Simulation summary

formula & symmetry & system & method & result \\
\hline
indium gallium aluminum arsenide (In$_2$Ga$_3$Al$_3$As$_8$) & P3m1, trigonal & - & r2SCANh & theoretical direct band gap 1.257 eV \\
monoclinic tetrathiafulvalene (C$_6$H$_4$S$_4$) & - & pressurized to 1.5 GPa & rVV10 & theoretical direct band gap 1.073 eV \\
cesium sodium zinc sulfide (CsNaZnS$_2$) & C2/c, monoclinic & [100] axis strained uniaxially by +1.5% & HSE & theoretical direct band gap 3.537 eV; harmonic mean of the directional hole effective masses 0.891 m_e; elastic strain energy 0.259 meV atom⁻¹; uniaxial stress (+ tensile, − compressive) 0.246 GPa \\
CsScH2P2O8 & P21/c & +4.5% uniaxial deformation along [100] & HSE & theoretical direct band gap 6.863 eV \\